First-principles data

1. (101)-oriented alpha-cristobalite SiO2 with 4.9 Q3 Si-OH surface sites per nm², band of the Si-O stretch of OH bonded to Si and Zr (one mode per cell) at the reacting site before the step Zr-O-H* + Hf(NMe2)4 → Zr-O-Hf(NMe2)3* + HNMe2 (earlier: ZrCl4 binds at O-H and loses Cl as HCl, then H2O replaces the grafted group's Cl with OH, releasing HCl (three times)), 1.6 nm² cell: r2SCAN+rVV10 mean length of the stretching bonds 1.665 Å, Cartesian force constant between the bond's two atoms (along the bond) 20.4 eV/Å²
2. Ge(001)-(2×1) surface terminated with hydrogen except at the reaction site, band of the symmetric stretch of H bonded to B and Ge (mixed with the antisymmetric stretch of H bonded to B and Ge; one mode per cell) at the reacting site after the step B2H6(g) → BH3* + BH3(g) (at the two atoms of one dimer (bare Ge and bare Ge)), 2.6 nm² cell: DFT (PBEsol) (remark: the product may have lower forms) harmonic wavenumber 1389 cm-1
3. gaseous V(NtBu)Br3⁺, doublet, cation of: tribromo(tert-butylimido)vanadium: ωB97X-D3(BJ) largest Br-V-N angle 106 degrees
4. vacancy on the Ga site near the interface of Al2O3 and In0.5Ga0.5As (110), 1.0 Å into the In0.5Ga0.5As from interface 1, the upper (110) face of In0.5Ga0.5As against Al2O3, at a site bonded to 3 As + 1 O, Fermi level at the VBM of In0.5Ga0.5As, against α-Ga: HSE06 hybrid DFT (remark: one site in one model; the defect moves or rebonds away from this site; not converged with the cell's size; a hybrid's energy for a metal is a doubtful reference; not checked against measurements) formation energy (charge +3) 2.12 eV